DFT results

When In2Ga3AlAs6 [Cm] ([100] axis strained uniaxially by +1%) is calculated with PET-OMat-S (machine-learned potential), the total energy per atom referenced to zero strain is 0.768 meV/atom and the uniaxial tensile stress (negative in compression) is 0.969 GPa.

When FeCoGa2 [P4/mmm] (on the lattice of FePtGa2) is calculated with DFT-PBE (remark: doubtful), the magnetic moment per atom is 0.15 μB per atom.

When Sc3La [Fm-3m] is calculated with vdW-DF-cx (remark: without LO-TO splitting), the highest optical phonon frequency at Γ is 193 cm^-1.

When Ba2TiTaO6 [P4/mmm] is calculated with SevenNet-0 (machine-learned potential) (remark: without LO-TO splitting), the highest optical phonon frequency at Γ is 472 cm^-1.